Compound & System & Theory & Remark & Mean F-Si ICOHP (added F bonded to 1 Si) [eV] & Mean F-Si bond order ICOBI (added F bonded to 1 Si) \\
\hline
hexagonal 4H-SiC(11-20), initially bare, with F adsorbed at 29.8 per nm² & lateral cell area of 1.07 nm² & r²SCAN+rVV10 & a rebuilt layer, which a real surface needn't reach; from a provisional projection & -9.09 & 0.67 \\
rearranged bare β-Si3N4(0001) after HF adsorption to a coverage of 6.0 nm⁻² & lateral cell area of 1.50 nm² & r²SCAN+rVV10 & a rebuilt layer, which a real surface needn't reach; from a provisional projection & -8.79 & 0.65 \\